Simulation summary

r²SCAN+rVV10 predicts that Ba2ThS6 in P42/nmc has a magnitude of CQ(Th) of 645 MHz and a highest Th NQR frequency of 193 MHz.

r2SCAN predicts that TiVRh6 in P4/mmm has a magnitude of CQ(V) of 0.063 MHz and a highest V NQR frequency of 0.013 MHz.

r2SCAN gives BaSrRh4Sn2 in P-6m2 a magnitude of CQ(Sr) of 71.4 MHz, a highest Sr NQR frequency of 11.9 MHz, a tin electric field gradient (Vzz) of 19.7 ×10²¹ V/m² and a η of the EFG at Sn of 0.00.

r²SCAN+rVV10 predicts that Rb4Ru2OCl10 in I4/mmm has a magnitude of CQ(O) of 0.751 MHz and a highest O NQR frequency of 0.225 MHz.